compound; symmetry; system; theory; remark; relaxed ΔW_sep per Zr atom (bulk-to-surface E_seg, negative if embrittling) [eV]; relative change in relaxed W_sep vs. the pure crystal [%]
Cu (copper); Fm-3m, #225; cleavage through a sheet of Zr on Cu sites in the (100) plane, 3.92 Zr atoms/nm² (1 per 4 primitive surface cells), charge-neutral supercell, cleaved between atomic layers 1.79 Å apart; RPBE on rescaled r2SCAN geometries; the same calculation in r2SCAN missed its lab check; -0.09; -2.1